Formula, Space group, System, Method, Remark, Result
the aqueous equilibrium [CeF4(H2O)3]⁻ + F⁻ ⇌ [CeF5(H2O)]²⁻ + 2 H2O, -, -, ωB97M-V/SMD//B3LYP-D4 with 12 explicit outer waters, this method missed its lab check; the method's mean absolute error on like measurements is 2.5 log units, common logarithm of the equilibrium binding constant at 25 °C -2.4; ΔrG° at 25 °C 13.7 kJ mol⁻¹
the reaction SiCl2SiCl3* → SiCl3* + SiCl2* on Si-terminated Mo5Si3(110), -, -, r2SCAN+rVV10//rev-vdW-DF2, not checked against measurements, "reaction energy relative to isolated adsorbed species, without coadsorbate interactions -0.59 eV"
RuAl, Pm-3m, "cleavage through a sheet of Al on Ru sites in the (110) plane, 1.99 Al per nm² or 1 per 4 primitive cells of the plane, neutral cell, cut between atomic planes 2.11 Å apart, with Ru and Al outermost on both sides", DFT (r2SCAN), r2SCAN probably overstates the clean faces' magnetism, largest site magnetic moment with the two halves pulled rigidly apart by 0.55 Å 0.22 μB; largest site magnetic moment with the two halves pulled rigidly apart by 0.65 Å 0.27 μB; largest site magnetic moment with the two halves pulled rigidly apart by 0.9 Å 0.35 μB; largest site magnetic moment with the two halves pulled rigidly apart by 1.4 Å 0.40 μB; largest site magnetic moment with the two halves pulled rigidly apart by 2.2 Å 0.41 μB; maximum local magnetic moment at large rigid separation 0.41 μB
the reaction MoBr4* + H* → MoBr3* + HBr* on Mo/N-terminated β-Mo2N(001), -, -, optB88-vdW//rev-vdW-DF2, "the same calculation in rev-vdW-DF2 missed its lab check; the program warned about an electronic state; close to its periodic image, so may depend on the cell's size; a much lower path may exist; the path's real top is probably higher; probably too high; only an estimate, as no saddle converged; a reactant or product has no intact minimum", activation energy relative to the separately adsorbed reactants 2.92 eV
"amorphous mixed oxide of indium, gallium and zinc in the atomic proportions 10:1:1", -, O atom (of those within 4 Å) whose 1s level changes most at an O vacancy holding two H (charge 0), HSE06 ΔSCF on r2SCAN geometries, not checked against measurements; a learned potential made the glass; some sites include a lasting rearrangement of the glass, "mean shift in O 1s core-electron binding energy (ΔCEBE) across 7 sites, measured from the oxygen average in the defect-free film -0.05 eV; XPS binding-energy shift of O 1s from the oxygen average in the defect-free film (lowest value among 7 sites) -0.73 eV; O 1s core-level binding energy shift relative to the O average in the defect-free film (maximum over 7 sites) 0.38 eV; site-to-site variation (1σ) in the O 1s core-level shift across 7 sites 0.37 eV"
interstitial F in a non-crystalline In-Ga-Zn mixed oxide (In:Ga:Zn = 1:1:2 by moles of metal), -, mean over sites, DFT (r2SCAN), a learned potential made the glass; not checked against measurements; a lower hop is often missed; one hop doesn't show how mobile it is, "lowest single-hop migration barrier of F, charge -1 1.09 eV"
amorphous In-Ga oxide (In:Ga = 1:2), -, "O atom (bonded to 2 In and 1 Ga; to 3 In and 1 Ga without the defect; 3.96 Å from the defect) at an O vacancy holding one H (charge -1; as H on metal; the missing O was bonded to 1 In and 2 Ga; nearest metals Ga at 1.5 Å, In at 1.6 Å, Ga at 2.3 Å, Ga at 3.3 Å and In at 3.4 Å)", DFT (r2SCAN), "such values missed their lab check; a learned potential made the glass; metals trap two of the electrons, and in HSE06 such forms are almost never as stable as charge +1; the sign means little, as η is near 1", C_Q(¹⁷O) 3.46 MHz; quadrupolar asymmetry 0.90
amorphous In-Zn oxide (In:Zn = 1:3), -, "O atom (bonded to 2 In and 2 Zn; 3.90 Å from the defect) (the lower in coupling of 2 such) at an O vacancy with one H 4.1 Å away (charge -1; as H on metal; the missing O was bonded to 1 In and 3 Zn; the metals nearest to the vacant site are In at 1.4 Å, Zn at 1.8 Å, Zn at 2.1 Å, Zn at 2.7 Å and Zn at 3.3 Å)", DFT (r2SCAN), "such values missed their lab check; a learned potential made the glass; it may ionize in a larger cell; metals trap two of the electrons, and in HSE06 such forms are almost never as stable as charge +1; the sign means little, as η is near 1", C_Q(¹⁷O) -2.63 MHz; quadrupolar asymmetry 0.98